First-principles data

At the HSE06-D3(BJ)//r²SCAN+rVV10 level, the reaction HfI3* + Cl* → Hf vacancy + HfClI3(g) at a top Hf atom (originally bonded to 4 O and 3 Cl) on chlorinated (-111) facet of m-HfO2 carrying 9.2 Cl per square nanometre (1.31 nm² cell) (remark: not checked against measurements; includes the strain of a crowded layer; may include a rearrangement of the surface) shows an etch product desorption energy of 2.04 eV.
At the RPBE//r²SCAN+rVV10 level, the reaction Zr(NMe2)* + 3 F* → Zr vacancy + ZrF3(NMe2)(g) at a top Zr atom (originally bonded to 6 F) on ZrF4(-111) in the β phase (1.80 nm² cell) (remark: not checked against measurements) shows an etch product desorption energy of 0.65 eV.
At the r²SCAN+rVV10 level, the reaction Hf(hfac)3* + F* → Hf vacancy + HfF(hfac)3(g) at a top Hf atom (originally bonded to already come out onto the surface, 6.3 Å from its site, and has 6 F) on fluorinated monoclinic HfO2(-111), with 18.3 F per nm² (in a rebuilt form of the surface, 1.31 nm² cell) (remark: not checked against measurements; crowded by its periodic images; the surface has many rebuilt forms, and lower ones may exist; the surface is metastable, as it has a lower form) shows an etch product desorption energy of 3.38 eV.
According to r²SCAN+rVV10, the reaction HfBr2* + 2 F* → Hf vacancy + HfF2Br2(g) at a top Hf atom (originally bonded to 6 F) on amorphous-state HfF4 (1.39 nm² cell) (remark: not checked against measurements; one site of one small amorphous model) has an etch product desorption energy of 2.92 eV.
At the RPBE//r²SCAN+rVV10 level, the reaction Sc* + 3 F* → Sc vacancy + ScF3(g) at a top Sc atom (originally bonded to 5 F) on 5-coordinated surface site of ScF3 (100) (1.62 nm² cell) (remark: not checked against measurements; the vacancy's form may be peculiar to r2SCAN+rVV10) shows an etch product desorption energy of 4.64 eV.
According to r²SCAN+rVV10, the reaction Al(NMe2)* + 2 F* → Al vacancy + AlF2(NMe2)(g) at a top Al atom (originally bonded to 5 F) on amorphous-state AlF3 (1.39 nm² cell) (remark: not checked against measurements; one site of one small amorphous model) has an etch product desorption energy of 4.32 eV.
According to r²SCAN+rVV10, the reaction Al(CF3COO)3* + 3 H* (on O) → Al vacancy holding 3 H + Al(CF3COO)3(g) at a top Al atom (originally bonded to 3 O) on Al2O3(0001) (α phase, bare surface) (1.37 nm² cell) (remark: not checked against measurements; a state may be metastable) has an etch product desorption energy of 6.12 eV.
At the HSE06-D3(BJ)//r²SCAN+rVV10 level, the reaction Zn(NH2)* + F* → Zn vacancy + ZnF(NH2)(g) at a top Zn atom (originally bonded to 4 F and 1 O) on fluorinated wurtzite ZnO(10-10) with 11.9 F/nm² (1.34 nm² cell) (remark: not checked against measurements; the surface is metastable, as it has a lower form) shows an etch product desorption energy of 3.10 eV.
At the rev-vdW-DF2//r²SCAN+rVV10 level, the reaction Ga(hfac)* + 2 F* → GaF2(hfac)(g) at the added Ga atom (originally bonded to 6 F) on GaF3(01-12) plus one GaF3 unit (2.01 nm² cell) (remark: not checked against measurements) shows an etch product desorption energy of 1.95 eV.